First-principles data

| Crystal | Case | Functional | Remark | ΔE_vac (adsorbate-covered minus adsorbate-free surface) [eV] |
|---|---|---|---|---|
| Si(100)-(2×1), with one NH2 and one H on each dimer, and every NH2 on the same side of the row | intact adsorbed ClF3, coverage 0.85 per nm² | r²SCAN on r²SCAN+rVV10 geometries | at best metastable, as a reacted form is lower | 0.59 |
| hydroxylated wurtzite ZnO(0001) (5.6 bridging OH/nm²) | intact adsorbed H2O2, adsorption density 0.92 nm⁻² | r²SCAN on r²SCAN+rVV10 geometries | the slab has an unscreened polarization field; at best metastable, as a reacted form is lower; a bond of the surface opens | 0.94 |
| amorphous Al₂O₃ surface with F at an areal density of 7.2 atoms/nm² | intact adsorbed hexafluoroacetylacetone (enol), adsorption density 0.90 nm⁻² | r²SCAN on r²SCAN+rVV10 geometries | one small patch, and a learned potential made the glass; the surface is metastable, as it has a lower form | -0.70 |
| 4H-SiC(0001) surface with each topmost Si atom capped by one H atom | reacted F2 (split into F (on Si) and HF (with H from the slab, with no bond to the surface)), adsorption density 1.02 nm⁻² | r²SCAN on r²SCAN+rVV10 geometries | other products may be lower | 0.73 |
| β-Si₃N₄(0001) slab terminated by 6.0 NH₂ and 6.0 NH per square nanometer of surface | adsorbed product of the step N-SiH(NMe2)2* + H → N-Si(NMe2)2* + H2 (earlier: SiH(NMe2)3 binds at N-H and loses NMe2 as HNMe2), adsorption density 0.67 nm⁻² | r²SCAN on r²SCAN+rVV10 geometries | the product may have lower forms | 0.04 |
| amorphous InGaZnO4 with 6.9 OH per nm² | adsorbed product of the step O-Sn(iPr)(NMe2)2* + H2O → O-Sn(iPr)(NMe2)(OH)* + HNMe2 (earlier: Sn(iPr)(NMe2)3 binds at O-H and loses NMe2 as HNMe2), coverage 0.86 per nm² | r²SCAN on r²SCAN+rVV10 geometries | one small patch, and a learned potential made the glass; the surface is metastable, as it has a lower form; the product may have lower forms | -0.40 |
| fluorinated monoclinic HfO₂(001) surface with 7.6 bridging F atoms per nm² | intact adsorbed N2O, adsorption density 0.95 nm⁻² | r²SCAN on r²SCAN+rVV10 geometries | one of several forms of this termination; the surface is metastable, as it has a lower form | -0.39 |
| hydroxylated monoclinic ZrO2(001), with 7.5 bridging OH per nm² | adsorbed product of the step O-H* + O-Hf(C5H5)(NMe2)2* → (O)2Hf(C5H5)(NMe2)* + HNMe2 (earlier: HfCp(NMe2)3 binds at O-H and loses NMe2 as HNMe2), coverage 0.93 per nm² | r²SCAN on r²SCAN+rVV10 geometries | the product may have lower forms | -0.42 |
| hydroxylated anatase TiO2(001), with 4.7 terminal OH per nm² | adsorbed product of the step O-Ti(OtBu)3* + H2O → O-Ti(OH)(OtBu)2* + tBuOH (earlier: Ti(OtBu)4 binds at O-H and loses OtBu as tBuOH), coverage 0.78 per nm² | r²SCAN on r²SCAN+rVV10 geometries | the real surface's full reconstruction is left out; the product may have lower forms | -0.87 |
| clean AlN(10-10) | intact adsorbed CF2, adsorption density 1.08 nm⁻² | r²SCAN on r²SCAN+rVV10 geometries | at best metastable, as a reacted form is lower | 0.57 |
| SiO₂(101) (α-cristobalite, OSiMe3: 2.4 nm⁻², OH: 2.4 nm⁻²) | intact adsorbed 1,2,4-triazole, adsorption density 0.61 nm⁻² | r²SCAN on r²SCAN+rVV10 geometries | one of several forms of this termination | 0.15 |
| Si₀.₅Ge₀.₅(100)-p(2×2) (clean, asymmetric-dimer model) | intact adsorbed CO2, adsorption density 0.82 nm⁻² | r²SCAN on r²SCAN+rVV10 geometries | one random arrangement of the alloy | 0.61 |